PET-OMat-S (machine-learned potential) predicts that V3Cr2Al in P4/mmm, no. 123 (remark: without LO-TO splitting) has a highest optical phonon frequency at Γ of 344 1/cm. DFT (PBEsol) predicts that SrHOCl in P63mc, no. 186 has a volume per atom of 18 Å^3/atom.